First-principles data

According to rev-vdW-DF2, AlH(N(CH₃)₃)* → Al(N(CH₃)₃)* + H* on the Al/Sc-terminated Al₃Sc(111) surface has an Al–H distance in the transition state, breaking bond of 2.30 angstrom, a TS imaginary mode frequency with a frozen slab (absolute value) of 493 cm⁻¹ and a zero-point energy contribution to the forward activation barrier of -0.06 eV.
At the GGA-PBEsol level, the band of the Sb-H stretch of SbH2 bonded to Si (the higher in wavenumber of 2 such; one mode per cell) at the reacting site after the step SbH3(g) → SbH2* + H* (at the two atoms of one dimer (bare Si and bare Si)) on clean Si(001)-2×1 (2.4 nm² cell) (remark: not checked against measurements; the product may have lower forms) shows an IR band intensity per simulation cell (electric field along the surface normal) of 2.9 km/mol.
At the r²SCAN level, a regular Hf-O bond near the interface of orthorhombic Hf0.5Zr0.5O2(100) on amorphous SiO2 (0.2 Å into the orthorhombic Hf0.5Zr0.5O2 from interface 1, total charge 0, reaction: among the atoms of Hf-O + H2O, a step that breaks Hf-O, O-Si and O-H and forms O-H) (remark: one path at one site in one model; a more direct path may be much lower; only H's modes are counted; not checked against measurements) shows a forward-barrier shift from zero-point motion with hydrogen of -0.144 eV, a zero-point energy contribution to the forward reaction barrier for deuterium of -0.102 eV, a ZPVE correction to the reverse reaction barrier with H of -0.139 eV, a ΔZPE of the reverse barrier with deuterium of -0.098 eV, a ΔZPE of reaction for H of -0.005 eV and a reaction ZPE change, products minus reactants, with D of -0.004 eV.
According to HSE, the W_In–V_In pair in InGaZnO₄ (space group P2/m) (cations ordered, energetically most favourable configuration at each charge) (remark: not checked against measurements) has a hydrostatic strain-induced shift in formation energy for charge state q = 0 at ΔV/V = -1.5% of 4 meV, a hydrostatic strain-induced shift in formation energy for charge state q = 0 at ΔV/V = +1.5% of -21 meV, a ΔE_form (-2% biaxial strain, (001) plane, q = 0) of -434 meV, a ΔE_form (+2% biaxial strain, (001) plane, q = 0) of 300 meV, a ΔE_f (q = 0) at -1% strain under uniaxial stress along [100] of -53 meV and a ΔE_f (q = 0) at +1% strain under uniaxial stress along [100] of 42 meV.